Q: What does PBEsol give for ordered Sn0.3125Ge0.6875 [Pmm2] (+0.75% biaxial strain parallel to (010))?
A: The maximum first-shell bond length around tin is 2.667 angstrom and the strain perpendicular to the (010) plane is -0.462 %.

Task: estimate the PBE result for ordered Sn0.5GeSi1.5N4 [Pm] (+1.2% biaxial strain parallel to (010)).
Answer: maximum first-shell bond length around tin 2.039 angstrom and strain perpendicular to the (010) plane -0.407 %